vacancy-ordered double perovskite Cs2ZrI6: calculated and measured properties

### Lattice constant a
| source | value | notes |
|---|---|---|
| HSE06 | 11.93 Å | calculated |
| r²SCAN | 11.82 Å | calculated |
| PBEsol | 11.53 Å | calculated |
| lab | 11.613 Å | K2PtCl6 type |